DFT results

Calculations on ZnSi2PN5 in P21 with r2SCAN meta-GGA yield a formation enthalpy of -0.8 eV atom⁻¹.
Calculations on B12Ta3W2 in R-3m with r2SCAN meta-GGA yield a formation enthalpy of -0.5 eV atom⁻¹.
Calculations on LaCu3Au2 in P6/mmm with r2SCAN meta-GGA yield a formation enthalpy of -0.4 eV atom⁻¹.
Calculations on OTa6 in P-1 with r2SCAN meta-GGA yield a formation enthalpy of -0.6 eV atom⁻¹.
With r²SCAN+rVV10, we obtain for LiSr6CoTa4O18 in P-3 a formation enthalpy of -3.2 eV atom⁻¹.
Calculations on CdN4WZn2 in Pmn2_1 with r2SCAN meta-GGA yield a formation enthalpy of -0.3 eV atom⁻¹.
Calculations on K15NaNi8O16 in P4/mmm with r²SCAN+U yield a formation enthalpy of -1.3 eV atom⁻¹.
Calculations on BaCeP2 in Fd-3m with r²SCAN+rVV10 yield a formation enthalpy of -1.4 eV atom⁻¹.